Simulation summary

With ωB97X-D3(BJ), we obtain for gaseous Sb(NEtMe)2(OH)⁻ (doublet, anion of: bis(ethylmethylamido)(hydroxo)antimony) (remark: the ion is at best metastable) a highest Hirshfeld spin population on one ethylmethylamido ligand of 0.14 and a Hirshfeld ρs(OH ligand) of 0.10.